Simulation summary

crystal	symmetry	case	functional	remark	result
alpha-quartz SiO2	P3221	Mg on Si's site next to Sn on Si's site, net spin 1 μB at charge +1 and 0 μB at charge 0	HISS	it has rearranged away from the named sites; the same atoms are lower as another defect; the carrier changes its orbital on the way; from an extrapolated curve; such barriers missed their lab check, and real ones can be far lower	classical capture barrier from the configuration-coordinate curves (hole capture at charge 0) 0.00 eV
sapphire (aluminum oxide)	-	Ir-for-Al substitution (Ir(Al)), net spin 2 μB at charge -2 and 1 μB at charge -3	HISS	one charge is never the lowest (negative U); the spin is unsure; a lower electronic state was found; one vibration describes it poorly; the carrier changes its orbital on the way; such barriers missed their lab check, and real ones can be far lower	classical capture barrier from the configuration-coordinate curves (electron capture at charge -2) 0.57 eV; Marcus capture barrier (electron capture at charge -2) 0.16 eV; Marcus capture barrier (hole capture at charge -3) 2.30 eV